DFT results

* nickel rhodium sulfide (NiRh2S4) [I4_1/amd], Bi_{Ni} center, sublattice concentration 1/4: MACE-MPA-0 (machine-learned potential) substitutional energy 1.53 eV